Calculated properties

Task: estimate the DFT (PBEsol) result for the (100) surface of Sr2MnO3F [P4/nmm] (9.5 Å film) (remark: not the ground state).
Answer: surface energy γ 0.85 J/m^2

Q: What does HSE12s give for the (11-20) surface of Pd2NiAu [R-3m] (5.5 Å film) (remark: doubtful: it includes the strain energy of another functional's geometry)?
A: The surface energy γ is 1.42 J/m^2.